crystal & space group & case & functional & remark & result \\
\hline
SnS$_2$ & #122 & (110) facet, 8.1 Å thin film & hybrid DFT (HSE06) & - & mean distance to the nearest neighbour 2.330 Å; distance between the film's outermost nuclei 8.234 Å; shortest distance between two atoms 2.199 Å \\
Lu$_2$SiO$_5$ & #14 & nickel dopant on a silicon site, on 1 of 4 sublattice sites & DFT (r2SCAN) & - & substitution energy 8.24 eV \\
Ba$_3$Sr$_2$Nb$_4$O$_{15}$ & #156 & - & N12 & doubtful: it includes the strain energy of another functional's geometry & energy of mixing from Ba5Nb4O15 and Sr5Nb4O15 in the P-3m1 structure 8.455 meV/atom \\
TaO2I & Cmcm & sheet, 2 layers & SCAN & - & ionization energy 5.77 eV \\
In3Al2NP4 & Cm & (010) surface, 5.9 Å film & DFT (r2SCAN) & - & computed band gap 1.13 eV \\
TiCoP & #62 & (010) facet, 5.3 Å thin film & DFT (r2SCAN) & - & computed band gap 0.00 eV \\
TiTa$_2$VSi$_8$ & #5 & neutral tantalum vacancy, supercell size: 36 atoms, reference: pure elements & rev-vdW-DF2 & doubtful: it includes the strain energy of another functional's geometry & formation energy 0.93 eV \\
Ti$_4$AlGeN$_2$ & #187 & (11-20) facet, 6.0 Å thin film & DFT (PBEsol) & - & work function 3.57 eV \\
CsBrF$_6$ & #166 & (11-20) facet, 5.8 Å thin film & DFT (PBEsol) & - & ionization energy 8.21 eV \\
La$_2$PtZn$_3$Ga$_4$ & #115 & neutral gallium vacancy (site 2 of 3), supercell size: 40 atoms, reference: pure elements & DFT (r2SCAN) & - & formation energy 1.52 eV \\
Co2Pt5Ni5 & C2/m & neutral N interstitial, 36-atom cell & DFT (PBEsol) & - & density of states within about 0.4 eV of the Fermi level 1.318 states/eV per atom; spin polarisation near the Fermi level -36.63 %; largest spin moment on one atom 1.912 μB \\
Ga5N3P2 & R3m & neutral Ga vacancy (site 2 of 5), 30-atom cell & DFT (PBEsol) & - & density of states within about 0.4 eV of the Fermi level 0.261 states/eV per atom \\
La3AlGa4SnO14 & P3 & - & MACE-MPA-0 (machine-learned potential) & - & shear modulus (Hill average) 40.29 GPa; Young's modulus (Hill average) 108.8 GPa; highest zone-centre vibration of the computed cell 773.7 cm⁻¹; energy of mixing from La3Ga5SnO14 and La3Al5SnO14 in the P321 structure -0.455 meV/atom; Poisson's ratio (Hill average) 0.351; longitudinal speed of sound in a polycrystal 5.564 km/s \\
WPd$_2$Ag & #123 & gold dopant on a silver site, x_Au = 25% & AM05 & - & density of states within about 0.4 eV of the Fermi level 0.561 states/eV per atom \\
Zn$_4$SSe$_3$ & #38 & tellurium dopant on a sulfur site, x_Te = 16.7% & DFT (PBEsol) & - & computed widest gap near the Fermi level 1.337 eV; computed gap between filled and empty levels 1.337 eV \\
SSeSr3Te & C2/m, #12 & - & DFT-LDA & - & hole mass (harmonic mean over directions) 0.386 m_e \\
Si$_6$CGe$_5$ & #6 & - & GFN1-xTB (tight binding) & - & density of states within about 0.4 eV of the Fermi level 0.116 states/eV per atom \\
Ni$_3$Fe & #166 & (11-20) facet, 4.9 Å thin film & HSE12s & doubtful: it includes the strain energy of another functional's geometry & surface energy 1.31 J/m² \\
Zr5C4 & R-3m & (10-11) surface, 11.5 Å film & r2SCAN+SOC & - & work function 3.26 eV \\
Y2BiO2 & I4/mmm & Sn substituting for Bi, 1 in 5 & DFT (PBEsol) & - & density of states within about 0.4 eV of the Fermi level 0.152 states/eV per atom \\
MoIr$_5$RhGa & #47 & - & DFT (r2SCAN) & - & density of states within about 0.4 eV of the Fermi level 0.596 states/eV per atom; shear modulus (Hill average) 173.1 GPa; Young's modulus (Hill average) 439.4 GPa; energy of mixing from MoRh6Ga and MoIr6Ga in the P4/mmm structure -5.828 meV/atom; Poisson's ratio (Hill average) 0.270; longitudinal speed of sound in a polycrystal 5.529 km/s \\
AlSiP & #8 & - & hybrid DFT (HSE06) & - & lattice constant a 6.675 Å; lattice constant b 3.854 Å; lattice constant c 9.809 Å; density 2.325 g/cm³; mean distance to the nearest neighbour 2.335 Å; mean distance from Al to its 4 nearest neighbours 2.385 Å \\
MoN & #194 & fluorine dopant on a nitrogen site, on 1 of 16 sublattice sites & DFT (r2SCAN) & - & lattice constant a 2.870 Å; lattice constant c 11.48 Å; mean distance from the doped site to its 6 nearest neighbours 2.376 Å; change in volume per atom 2.023 % \\
Sc$_3$C & #166 & - & optB88-vdW & doubtful: it includes the strain energy of another functional's geometry & formation energy -0.38 eV per atom \\